## surface of amorphous InGaZnO$_{4}$, initially clean, with HCl adsorbed at an areal density of 12.0 nm⁻², removal of one surface atom as H2O(g), 1.16 nm² surface cell
r²SCAN+rVV10 results
remark: not checked against measurements; a rebuilt layer, which a real surface needn't reach; an upper bound; one patch of a glass that a learned potential made
energy of removal at the most favourable site found, using surface ligands where any are needed: 1.50 eV

## H-covered Ge(001)-2×1, with its top layer of Si, band of the bend of H bonded to two Si (mixed with the bend of SiH bonded to two Ge; the higher in wavenumber of 2 such; one mode per cell) at the reacting site after the step H* + H* → H2(g) (with both atoms from the first of two neighbouring top atoms that aren't dimerised (SiH-H and SiH-H); each site atom also has an outer H), cell area 2.6 nm²
PBEsol results
remark: not checked against measurements; the product may have lower forms
infrared band strength per cell for out-of-plane polarisation: 1.3 km/mol

## wurtzite zinc oxide, Ca$_{Zn}$, direction-averaged, at a neutral defect density of 1e20 cm^-3
PBEsol (partly with r²SCAN force constants) + T-matrix and Boltzmann transport results
remark: the same calculation in r2SCAN missed its lab check
κ$_{L}$ (300 K, boundary MFP 20 nm): 9.53 W/(m·K)
κ$_{L}$ (300 K, boundary MFP 100 nm): 17.8 W/(m·K)
κ$_{L}$ (300 K, boundary MFP 1000 nm): 28.1 W/(m·K)

## dissociation of adsorbed CH$_{2}$OH into adsorbed HCHO and an adsorbed H atom on Si-terminated IrSi(011) (axes b < a < c)
harmonic transition-state theory on rev-vdW-DF2 results
remark: this method missed its lab check on barriers
lg(k$_{fwd}$/s⁻¹) at 200 °C: 9.4
lg(k$_{fwd}$/s⁻¹) at 300 °C: 10.0
lg(k$_{fwd}$/s⁻¹) at 400 °C: 10.4
common logarithm of the rate constant of the back reaction in s⁻¹ per site, at 300 °C and unit coverages: 3.2